Calculated properties

[rev-vdW-DF2] CH2OH adsorbed on Rh(111) precovered with 1.9 (Cp) per nm², 1.57 nm² cell: shortest C–Rh bond length between adsorbate and surface = 2.06 angstrom, shortest O–Rh bond length between adsorbate and surface = 2.34 angstrom, internal C-H bond length of the adsorbate = 1.10 angstrom, internal C-O bond length of the adsorbate = 1.46 angstrom, internal O-H bond length of the adsorbate = 0.98 angstrom
[rev-vdW-DF2] CO* on Al/Rh-terminated RhAl(110) precovered with 4.0 Cl*/nm², supercell area of 1.01 nm²: shortest C–Rh bond length between adsorbate and surface = 1.89 angstrom, internal C-O bond length of the adsorbate = 1.15 angstrom